[DFT (PBEsol)] In₃As₂Sb (P3m1): volume = 30.3 Å^3/atom